Simulation summary

formula & symmetry & case & method & remark & result \\
\hline
cristobalite-like GeSe$_{2}$ & I-42d & substitutional Mo on the Ge site & r2SCAN+rVV10 with HSE06 band edges & less sure for a partly filled d or f shell & trap level E$_{t}$ − E$_{v}$ (1+/0) 0.91 eV; trap depth E$_{c}$ − E$_{t}$ (1+/0) 1.47 eV \\
bare W(110) & - & reaction [C2H5S]* + HfCl4 → Cl* + [C2H5S]HfCl3* at a full inhibitor layer of ethanethiol (bound by EtSH → C2H5S* + ½ H2; 6.1 per nm²), less one molecule per cell,, 1.48 nm² cell & optB88-vdW//r2SCAN+rVV10 & not checked against measurements; the separated products may be too high & energy of the separated products relative to the separated reactants 0.75 eV \\
α-cristobalite SiO2(101) with 4.9 single silanols per nm² & - & C atom (in C7H12HfN; bonded to 3 H and N; C-N 1.46 Å) of the adsorbed product of the step O-Hf(C5H5)(NMe2)2* + H2 → O-HfH(C5H5)(NMe2)* + HNMe2 (earlier: HfCp(NMe2)3 binds at O-H and loses NMe2 as HNMe2), coverage 0.61 per nm² & r2SCAN ΔSCF on r2SCAN+rVV10 geometries & not checked against measurements; the product may have lower forms & BE(C 1s) − BE(C 1s of C bound to 3 H and one N in gas-phase HfCp(NMe2)3) 0.65 eV; ΔBE_initial(C 1s) vs. C bonded to 3 H and N in HfCp(NMe2)3(g) 1.18 eV; ΔBE_final(C 1s) (screening term, vs C bonded to 3 H and N in gas-phase HfCp(NMe2)3) -0.53 eV \\
Ga3≡N• dangling bond near the HfO$_{2}$/GaN(0001) interface & - & 1.1 Å into the GaN from interface 2, the N face, (000-1), of GaN against HfO2, total charge 0, reaction: N• + H2 → N-H + H & RPBE & one path at one site in one model; the start is hardly a minimum; the released atom ends up bonded, not free; not checked against measurements & ΔE$_{rxn}$ -0.90 eV \\
gaseous InCpMe & - & name: (cyclopentadienyl)(methyl)indium & B2GP-PLYP-D3(BJ)//ωB97X-D3(BJ) & not checked against measurements & vertical ionization energy 6.48 eV; adiabatic IE 5.83 eV; vertical EA 1.03 eV; AEA (anion rearranges) 1.83 eV; E(neutral) − E(anion) at the rearranged anion geometry 2.42 eV \\
gas-phase reaction TaF5 + NH3 → TaF4(NH2) + HF & - & - & ωB97M(2)//PBE0-D3(BJ) & not checked against measurements; the saddle lies below the separated products; the barrier from the reactants' complex may be much higher & one-step activation enthalpy at 298 K relative to the separated reactants 41.8 kJ mol⁻¹ \\
Ru substituting for Sc at the Σ5 (310)[001] symmetric tilt grain boundary in L12 Al3Sc & - & one solute atom per 1.06 nm² & r2SCAN & not checked against measurements & Rice-Wang change in cleavage work per impurity atom (negative when embrittling), impurity left in place on cleavage 1.57 eV; W$_{sep}$(segregated) − W$_{sep}$(clean), as-cleaved solute position 0.24 J/m2; energy to transfer the solute from a substitutional site in bulk Al$_{3}$Sc to the free-surface site where cleavage leaves it 0.49 eV \\
amorphous HfO2 on amorphous Al2O3 & - & O atom (bonded to 1 Al at 1.78 Å and 3 Hf at 2.02 to 2.76 Å; 2.2 Å from the defect's centre; 0.5 Å into the amorphous HfO2 from the interface) at an O vacancy (charge 0; 1.7 Å into the amorphous HfO2 from the interface) in a stack & r2SCAN ΔSCF on HSE06 geometries & atoms' shifts narrowly missed their lab check; one small model of the interface & XPS binding-energy shift of O 1s from the same atom's defect-free value 0.02 eV \\
hcp Ru & P63/mmc & interstitial C, in the lowest form on its migration path & PBEsol & a rival form or path lies close; this method missed its lab check & lowest eigenvalue of the elastic dipole tensor (positive for lattice expansion) 16.2 eV; intermediate eigenvalue of the elastic dipole tensor (positive for lattice expansion) 16.2 eV; maximum eigenvalue of the elastic dipole tensor P$_{ij}$ (positive = expansive) 18.2 eV \\
ZrN & Fm-3m & Zn diffusion by exchange with a vacancy, on N's site, paired with a vacancy of N & RPBE on r2SCAN geometries & not checked against measurements; activation energies built on it missed their lab check & migration barrier in all three dimensions 2.85 eV; maximum saddle-point energy of the dopant-moving jumps, with the lowest dopant–vacancy pair as zero 2.85 eV \\
electron-induced loss of a singly charged bromine cation from gas-phase YOBr leaving neutral YO and 2 free electrons & - & - & B2GP-PLYP-D3(BJ)//ωB97X-D3(BJ) & not checked against measurements & thermodynamic energy threshold E$_{thr}$ at 0 K 15.79 eV \\
free-standing 2H-MoTe$_{2}$ monolayer with Cu at the Mo site & - & - & dielectric-dependent range-separated hybrid r2SCAN & - & most stable charge state for E$_{F}$ at midgap 0.00 e; maximum stable charge state 1 e; lowest thermodynamically stable charge state -2 e \\
AlEt3 adsorbed on bare Ti(0001) & - & coverage 0.84 per nm², intact & r2SCAN+rVV10 & the slab's magnetism is unchecked; the slab's magnetism is probably much exaggerated; at best metastable, as a reacted form is lower in r2SCAN+rVV10; some Bader basins are ill defined & net atoms-in-molecules (Bader) charge on the adsorbate -1.90 e \\
Co-substituted Σ5 (310)[001] STGB (Ru site) of CsCl-type RuAl & - & 1.18 solute atoms per nm² & LDA & - & m_Co, magnetic moment of the Co solute 1.23 μ_B \\
P at the fcc Ir Σ9 (114)[1-10] symmetric tilt GB & - & substituting for Ir 0.6 Å from the boundary plane, one solute atom per 1.25 nm² & r2SCAN & this method missed its lab check; the solute relaxes over 1 Å off that site & E$_{seg}$ relative to a substitutional site in bulk Ir (negative if bound) -2.23 eV \\
amorphous indium gallium zinc oxide with an atomic ratio of In:Ga:Zn = 10:1:1 & - & O atom (bonded to 3 In and 1 Zn; 3.36 Å from the defect) at interstitial H (charge -1; as H on metal; nearest metals In at 1.8 Å, In at 2.0 Å, Ga at 3.2 Å, In at 3.3 Å and Zn at 3.5 Å) & r2SCAN & not checked against measurements; a learned potential made the glass; usually not the lowest form at this charge; without the cell's charged background, about 0.2 eV higher per unit of positive charge; with the core hole its sign may differ & initial-state chemical shift of the O 1s binding energy from its mean in the defect-free film -0.37 eV; initial-state chemical shift of the O 1s XPS binding energy from the same atom's defect-free value -0.06 eV \\
gas-phase dissociative electron attachment e⁻ + Ga(MeCp)Me2 → GaMe2⁻ + MeCp & - & - & B2GP-PLYP-D3(BJ)//ωB97X-D3(BJ) & not checked against measurements & thermodynamic energy threshold E$_{thr}$ at 0 K 2.07 eV \\
clean Cu(100) & - & ordered monolayer of the phosphonic acid C8H19O3P (R-PO(OH)2 → RPO3H* + ½ H2, R = octyl) & r2SCAN+rVV10 on rev-vdW-DF2 geometries & this kind of calculation missed its lab check; at one density or more, a proton has passed between the heads, so the equation gives their average form & most stable coverage by energy per molecule (among 3.94, 4.51 and 5.26) 4.51 molecules/nm² \\
dissociation of adsorbed CH$_{2}$ into adsorbed CH and adsorbed H on the Ru/Si-terminated (110) surface of CsCl-type RuSi & - & - & optB88-vdW//rev-vdW-DF2 & not checked against measurements & energy change of the surface reaction, each species adsorbed on its own 0.05 eV \\
first transition state in the aqueous cleavage of the Al-O bond of Al(OH)2(H2O)-OSi(OH)3 (a cluster model of a silicate of Al) by Cl⁻ & - & 3 further explicit waters, etchant at 1 mol/L, a path on which the metal first binds the new group; at this point: Al-Cl forms and H transfer & B3LYP-D4/C-PCM & - & interatomic distance r(Al-O) for the bond to the departing group 1.904 angstrom; magnitude of the unstable-mode frequency 568 1/cm; length of the partially formed Al-Cl bond 2.626 angstrom; attack angle relative to the bond to the leaving group 179 ° \\
wurtzite ZnO & P6$_{3}$mc & substitutional Si on the O site & r2SCAN with HSE06 band edges & an unsure finite-size correction; such peaks were too low in GaN & emission peak energy for radiative hole capture in charge state +2 0.89 eV \\
hydrogen transfer to the surface (Si$_{2}$H$_{6}$* → SiH$_{3}$SiH$_{2}$* + H*) on Si-terminated C54-TiSi$_{2}$(111) with an initial Br adatom density of 8.8 nm⁻² & - & 1.36 nm² cell & optB88-vdW//rev-vdW-DF2 & the same calculation in rev-vdW-DF2 missed its lab check on clean surfaces' barriers; the layer has a lower arrangement that the search missed; the surface itself rearranges; the search may have missed a lower arrangement of the layer; may include a further rebuilding of the surface; the layer is metastable; it binds differently on the clean surface & transition-state energy relative to that on the clean surface, both referenced to the gas phase 1.64 eV \\
polar orthorhombic (space group No. 29) Hf$_{0.5}$Zr$_{0.5}$O$_{2}$ co-substituted with Y (6.25% of cation sites) and Ce (3.12% of cation sites) plus compensating O-site vacancies (1.56% of O sites) & - & stress-free, one quasi-random Zr15Hf14Y2CeO63 cell, single domain, axis 1 the long one and 3 along the polarization as counted from fluorite & r2SCAN & not checked against measurements & piezoelectric charge coefficient (d33) -1.7 pm/V; piezoelectric charge coefficient (d31) -2.6 pm/V; piezoelectric charge coefficient (d32) -2.6 pm/V; piezoelectric charge coefficient (d15) -2.5 pm/V; piezoelectric charge coefficient (d24) 7.9 pm/V; piezoelectric strain coefficient d33,f of a laterally clamped film, along c -3.29 pm/V \\
amorphous InGaZnO4 of low density (5.24 g/cm³) & - & O atom (bonded to 3 In and 1 Ga; 3.14 Å from the defect) at an O vacancy (charge 0; the missing O was bonded to 2 Ga and 1 Zn; nearest metals Ga at 1.4 Å, Ga at 1.6 Å, Zn at 2.2 Å, Ga at 3.3 Å and In at 3.3 Å) & r2SCAN & such values missed their lab check; a learned potential made the glass; the sign means little, as η is near 1 & ¹⁷O C_Q 2.48 MHz; EFG tensor asymmetry 0.91 \\
Re$_{3}$B & Cmcm & r2SCAN structure, axes a < c < b & r2SCAN+SOC + Boltzmann transport with a constant mean free path & the same calculation in r2SCAN missed its lab check; so anisotropic that a polycrystal's value can lie far from the mean & 1/(e·abs(mean R$_{H}$)) at 295 K 7.25 ×10²² cm⁻³; Hall mobility per nanometre of carrier mean free path (T = 295 K) 0.833 cm²/(V s) \\
iPrOH adsorbed on bare Ge(100), with buckled dimers (p(2×2)) & - & coverage 0.78 per nm², intact & r2SCAN+rVV10 & - & closest bonding distance of adsorbate O to surface Ge 2.12 angstrom; largest Δr(C–O) upon adsorption 0.052 angstrom; largest Δr(O–H) upon adsorption 0.011 angstrom; largest C-C bond length change upon adsorption -0.011 angstrom \\
reaction Mo(PhEt)2* + O* → Mo(cyclo[C(CHCH3)CHCHCHCHCH])(PhEt)* + OH* on Mo(110) & - & PhEt: ethylbenzene & harmonic transition-state theory on optB88-vdW//rev-vdW-DF2 & the same calculation in rev-vdW-DF2 missed its lab check on barriers & log10 of the site-normalized forward rate constant in s⁻¹ at unit coverages, 200 °C -0.9; log10 of the site-normalized forward rate constant in s⁻¹ at unit coverages, 300 °C 1.5; log10 of the site-normalized forward rate constant in s⁻¹ at unit coverages, 400 °C 3.2; lg(k$_{rev}$/s⁻¹) at 300 °C, site-normalised, unit coverages -17.3 \\
SiH$_{4}$_ads + F_ads → SiH$_{3}$_ads + HF_ads over IrSi(011) with Si termination (cell axes b < a < c) & - & - & harmonic transition-state theory on rev-vdW-DF2 & this method missed its lab check on barriers & log10 of the site-normalized forward rate constant in s⁻¹ at unit coverages, 200 °C -5.6; log10 of the site-normalized forward rate constant in s⁻¹ at unit coverages, 300 °C -2.6; log10 of the site-normalized forward rate constant in s⁻¹ at unit coverages, 400 °C -0.5; lg(k$_{rev}$/s⁻¹) at 300 °C, site-normalised, unit coverages -0.6 \\
PSG with a 1:8 P:Si atomic ratio (modeled as Si$_{32}$P$_{4}$O$_{74}$) & - & one N2 molecule, at one cell's lowest site, centred 2.99 Å from the nearest atom of the undisturbed glass, closest contact N to O 2.92 Å, at rest & r2SCAN+rVV10 & the glass is a bond-switching model & total Bader charge of the molecule -0.01 e; intramolecular bond length 1.113 angstrom; maximum host-atom displacement 0.18 angstrom; strain energy E$_{strain}$ of the host glass 0.00 eV \\
gas-phase reaction e + Ni(CO)$_{3}$(PF$_{3}$) → CO⁺ + Ni(CO)$_{2}$(PF$_{3}$) + 2e & - & - & B2GP-PLYP-D3(BJ)//ωB97X-D3(BJ) & not checked against measurements & thermodynamic energy threshold E$_{thr}$ at 0 K 15.81 eV \\
the gas-phase reaction Hf(CH3O)3Cp + cyclo[NHSiH2NHSiH2] → Hf(cyclo[NSiH2NHSiH2])(CH3O)3 + CpH & - & second reactant: a molecular model of a silazane ring of two Si; surface modeled: silicon nitride & transition-state theory with Eckart tunneling on PBE0-D3(BJ)//ωB97X-D3(BJ) & not checked against measurements; a structure keeps a stray imaginary mode & log10 of the bimolecular rate constant in cm³/(molecule·s) at 100 °C (high-pressure limit) -27.5; log10 of the bimolecular rate constant in cm³/(molecule·s) at 200 °C (high-pressure limit) -25.1; log10 of the bimolecular rate constant in cm³/(molecule·s) at 300 °C (high-pressure limit) -23.4; log10 of the bimolecular rate constant in cm³/(molecule·s) at 400 °C (high-pressure limit) -22.2 \\
amorphous HfO2 with 6.7 OH per nm² & - & N atom (bonded to 3 H, and to Hf of the surface) of intact adsorbed NH3, coverage 0.84 per nm² & r2SCAN ΔSCF on r2SCAN+rVV10 geometries & its lab check passed, but had no case like this; one small patch, and a learned potential made the glass & nitrogen 1s ionisation energy referred to the adsorbate-free surface's vacuum level after calibration against a single measured line 405.18 eV \\